DFT results

an O vacancy near the interface of HfO2/SiO2 on Si(001) (model 2), 2.8 Å into the amorphous SiO2 from interface 3, the second interface of SiO2 with HfO2, at a site bonded to 2 Si, Fermi level at the VBM of Si, against O2 molecules by HISS (remark: one site in one model; the carrier is trapped on other atoms nearby; its rebonding leaves an atom further out short of a bond; the defect moves or rebonds away from this site; not converged with the cell's size; not checked against measurements) -> E_form(q = +1) 7.73 eV
near-interfacial germanium vacancy in a SiO2/Si0.5Ge0.5 heterostructure ((001) orientation, Si0.5Ge0.5 strained to match Si), 6.2 Å deep on the Si0.5Ge0.5 side of interface 2, site with 2 Ge and 2 Si bonds, EF = E_VBM(Si0.5Ge0.5), μ from Ge by HSE06 hybrid DFT (remark: one site in one model; a nearby site is lower; a lower state of another sort isn't counted; not checked against measurements) -> E_form(q = -3) 5.19 eV
a Ga vacancy near the interface of Al2O3 on Ga-terminated GaAs(001), 0.8 Å into the GaAs from interface 1, the upper cation-terminated (001) face of GaAs against Al2O3, at a site bonded to 2 As + 2 O, Fermi level at the VBM of GaAs, against α-Ga by r2SCAN meta-GGA (remark: one site in one model; not checked against measurements) -> E_form(q = 0) 3.68 eV, E_form(q = -1) 3.33 eV, E_form(q = -2) 4.26 eV, E_form(q = -3) 5.32 eV
CHCHCHCHCCH on Cu(111) by rev-vdW-DF2 (remark: this method missed its lab check) -> ΔEf [CH4(g)/H2(g) reference] 8.56 eV
c-CCCHCHCHCH on Ti5Si3(0001) with mixed Si/Ti termination by rev-vdW-DF2 (remark: this method missed its lab check; the program warned about an electronic state) -> ΔEf [CH4(g)/H2(g) reference] 4.84 eV
CHCCHCC adsorbed on the mixed aluminum/cobalt-terminated (110) face of CoAl already carrying 14.3 aluminum adatoms per square nanometer, slab cell with a surface area of 0.91 nm² by optB88-vdW//rev-vdW-DF2 (remark: the same calculation in rev-vdW-DF2 missed its lab check on clean surfaces; the surface itself rearranges) -> ΔEf [CH4(g)/H2(g) reference] 7.09 eV, change in adsorption energy relative to the clean surface (positive = weaker binding) 0.99 eV
CO-precovered Ir(111) (3.9 CO per nm²) with adsorbed CH3O, slab cell with a surface area of 1.03 nm² by optB88-vdW//rev-vdW-DF2 (remark: the same calculation in rev-vdW-DF2 missed its lab check on clean surfaces) -> formation energy w.r.t. CH4(g) + H2O(g) + H2(g) 1.18 eV, change in adsorption energy relative to the clean surface (positive = weaker binding) 0.11 eV
C on Si's site near the interface of nitrided SiO2 on the polar faces of 4H-SiC, 5.6 Å into the amorphous SiO2 from interface 2, the C face, (000-1), of 4H-SiC against nitrided SiO2, at a site bonded to 4 O, Fermi level at the VBM of 4H-SiC, against graphite and Si by r2SCAN meta-GGA (remark: one site in one model; not checked against measurements) -> E_form(q = 0) 7.28 eV
CH3C(CH3)NCCH2 adsorbed on the (010) surface of NiSi with mixed Ni/Si termination (lattice parameters b < a < c) by optB88-vdW//rev-vdW-DF2 (remark: the same calculation in rev-vdW-DF2 missed its lab check) -> formation energy w.r.t. CH4(g) + NH3(g) + H2(g) 3.78 eV
V_In close to the interface of Al2O3 and In-terminated InP(001), 3.5 Å into the InP from interface 1, the upper cation-terminated (001) face of InP against Al2O3, at a site bonded to 4 P, Fermi level at the VBM of InP, against tetragonal In by HSE06 hybrid DFT (remark: one site in one model; a hybrid's energy for a metal is a doubtful reference; not checked against measurements) -> E_form(q = -2) 5.78 eV, E_form(q = -3) 6.86 eV
interstitial H near the interface of Al2O3 on cation-terminated In0.5Ga0.5As(001), 0.4 Å into the amorphous Al2O3 from interface 1, the upper cation-terminated (001) face of In0.5Ga0.5As against Al2O3, bonded to 1 O at charge +1, bonded to 1 In at charge -1, Fermi level at the VBM of In0.5Ga0.5As, against H2 molecules by HISS (remark: one site in one model; not checked against measurements) -> E_form(q = +1) -0.95 eV
N_O near the a-SiO2/a-InGaZnO4 interface, 3.0 Å into the amorphous InGaZnO4 from interface 1, at a site bonded to 1 Ga + 1 In + 2 Zn, Fermi level at the VBM of amorphous InGaZnO4, against N2 molecules and O2 molecules by HISS (remark: one site in one model; not checked against measurements) -> E_form(q = -1) 7.29 eV
Al(CH3CH(CH2)CH3)(iPr-amd) adsorbed on Al-terminated Ni2Al3(10-11), iPr-amd: N,N'-diisopropylacetamidinate by RPBE//rev-vdW-DF2 (remark: the same calculation in rev-vdW-DF2 missed its lab check) -> formation energy relative to Al(s), CH4(g), NH3(g) and H2(g) 10.74 eV
O interstitial near the amorphous ZrO2/amorphous Al2O3 interface, 3.2 Å from interface 2 in a-ZrO2, bonded to 2 O for q = +2 and to 3 Zr for q = -2, EF at the VBM of a-ZrO2, relative to O2 molecules by HISS (remark: one site in one model; the defect moves or rebonds away from this site; its depth differs with its charge; not checked against measurements) -> E_form(q = -1) 3.26 eV
Pt(111) slab with adsorbed atomic Si by rev-vdW-DF2 (remark: this method missed its lab check) -> ΔEf [SiH4(g)/H2(g) reference] -1.85 eV
atomic H on Si-terminated NiSi2(111) with 2.6 Si per nm² preadsorbed, slab cell with a surface area of 1.15 nm² by RPBE//rev-vdW-DF2 (remark: the same calculation in rev-vdW-DF2 missed its lab check on clean surfaces) -> ΔE_form, H2(g) reference -0.29 eV, change in adsorption energy relative to the clean surface (positive = weaker binding) -0.07 eV